First-principles data

| crystal | space group | system | method | remark | thermoelectric power at 300 K and a carrier density of 1e+18 cm⁻³ [μV/K] | thermoelectric power at 300 K and a carrier density of 1e+19 cm⁻³ [μV/K] | thermoelectric power at 300 K and a carrier density of 1e+20 cm⁻³ [μV/K] | thermoelectric power at 300 K and a carrier density of 1e+21 cm⁻³ [μV/K] |
|---|---|---|---|---|---|---|---|---|
| TbO(OH) | P21/m, No. 11 | free holes | r2SCAN+SOC | - | 597 | 400 | 210 | 62 |
| SrBiBS4 | C2/m, No. 12 | free holes | r2SCAN+SOC | - | 496 | 300 | 129 | 35 |
| YSi3N5 | P212121, No. 19 | free holes | HSE06+SOC | - | 717 | 519 | 321 | 129 |
| orthorhombic Cu2GeSe3 | Imm2 | holes | r2SCAN+SOC | The undoped crystal's own electrons and holes change the coefficient by 10 μV/K or more up to 10²¹ per cm³ at 300 K, up to 10²¹ at 600 K and up to 10²¹ at 900 K, and the second set's often at heavier doping and lower temperature too. Those values, of which some even have their sign reversed, hang on the overlap, and on giving electrons and holes the same relaxation time. r2SCAN can close a real gap | 3 | 3 | 7 | 25 |
| Ge2P2S6 | Pc | electrons | r2SCAN+SOC | - | -535 | -339 | -157 | -35 |
| MgCdGe2P4 | I-4, No. 82 | free holes | r2SCAN+SOC | - | 454 | 276 | 150 | 62 |
| Bi2Mo3O12 (bismuth molybdenum oxide) | P21/c, No. 14 | free holes | r2SCAN+SOC | - | 613 | 415 | 222 | 70 |
| SrCu2O4 (strontium copper oxide) | I41/a, No. 88 | conduction-band electrons | r2SCAN+SOC | The undoped crystal's own electrons and holes change the coefficient by 10 μV/K or more up to 10¹⁸ per cm³ at 600 K and up to 10¹⁹ at 900 K, and the second set's often at heavier doping and lower temperature too. Those values hang on the gap, and on giving electrons and holes the same relaxation time. r2SCAN usually makes a gap too narrow. HSE06 gives these bands a gap of 2.30 eV; The electrons are so heavy that they may hop rather than move in bands, which the calculation assumes | -710 | -512 | -314 | -126 |
| C2H2N8O3Pb | C2/c, No. 15 | free holes | HSE06+SOC | - | 729 | 531 | 332 | 130 |
| AgInTeSe | I212121, No. 24 | free holes | HSE06+SOC | - | 462 | 274 | 117 | 36 |
| columbite-type ZnV2O6 | - | free holes | HSE06+SOC | - | 720 | 522 | 327 | 157 |
| ZrSe2 (zirconium selenide) | R-3m, No. 166 | free holes | HSE06+SOC | - | 400 | 216 | 101 | 28 |
| MgZnSe2 (magnesium zinc selenide) | Pmn21, No. 31 | free holes | HSE06+SOC | - | 531 | 337 | 166 | 48 |
| CsLuW2O8 | P2/c | electrons | r2SCAN+SOC | The electrons are so heavy that they may hop rather than move in bands, which the calculation assumes | -707 | -508 | -311 | -122 |
| ZrGeO4 | I41/amd, No. 141 | free holes | r2SCAN+SOC | - | 697 | 499 | 307 | 145 |
| AgSn2As3 (silver tin arsenide) | Cc, No. 9 | free holes | HSE06+SOC | - | 77 | 167 | 60 | 24 |